With DFT-PBEsol, we obtain for a (100)-oriented Hf$_{2}$Au$_{3}$ surface in No. 129 (8.8 Å slab) an electron work function of 4.08 eV.

Calculations on a (010)-oriented Ca$_{3}$Zn surface in No. 62 (9.9 Å slab) with r²SCAN+rVV10 yield an electron work function of 2.70 eV.

Calculations on the (001) surface of PoSe3 in Im-3m (17.6 Å film) with DFT-HSE06 (remark: doubtful) yield an electron work function of 5.47 eV.

Calculations on a (11$\bar{2}$0)-oriented Ba$_{2}$MgAu surface in No. 160 (14.2 Å slab) with SCAN+rVV10 yield an electron work function of 2.78 eV.

With DFT-PBEsol, we obtain for the (110) surface of MgFeRhPt in F-43m (4.3 Å film) an electron work function of 4.37 eV.

Calculations on a (110)-oriented Pt$_{3}$Ag$_{5}$ surface in No. 123 (9.9 Å slab) with DFT-HSE06 yield an electron work function of 4.65 eV.

With DFT-HSE06, we obtain for a (110)-oriented Mg$_{3}$VRh$_{4}$ surface in No. 123 (6.5 Å slab) (remark: doubtful) an electron work function of 4.27 eV.

With r²SCAN+rVV10, we obtain for a two-dimensional (2D) nanosheet of MnS$_{5}$F in No. 1 (thickness 1 layer) (remark: doubtful) an electron work function of 5.60 eV.